## Pd<sub>3</sub>NiTi<sub>2</sub>HfAs<sub>4</sub> in Pm
r²SCAN results
formation energy: -0.78 eV per atom

## YPd2Sb2 in P4/nmm
r²SCAN results
formation energy: -0.77 eV per atom

## InIr<sub>6</sub>Zr<sub>5</sub> in Immm
r²SCAN results
formation energy: -0.82 eV per atom

## Zn<sub>2</sub>AuHf in Cmcm
r²SCAN results
formation energy: -0.35 eV per atom

## V<sub>2</sub>O<sub>3</sub>F<sub>3</sub> in P1
r²SCAN+U results
formation energy: -2.66 eV per atom

## ZnNi<sub>12</sub>B<sub>5</sub> in Immm
r²SCAN results
formation energy: -0.24 eV per atom

## CdPt<sub>3</sub> in Cmmm
r²SCAN results
formation energy: -0.24 eV per atom

## CuPd<sub>9</sub>Mo<sub>2</sub> in P4/mmm
r²SCAN results
formation energy: -0.03 eV per atom

## Cu<sub>3</sub>CoO<sub>6</sub>H<sub>6</sub>Cl<sub>2</sub> in P2<sub>1</sub>
r²SCAN+U results
formation energy: -1.04 eV per atom

## InPtPdMg in F-43m
r²SCAN results
formation energy: -0.74 eV per atom

## In<sub>8</sub>RhHo<sub>2</sub> in P4/mmm
r²SCAN results
formation energy: -0.53 eV per atom

## NiFeSb<sub>6</sub> in C2/m
r²SCAN results
formation energy: -0.08 eV per atom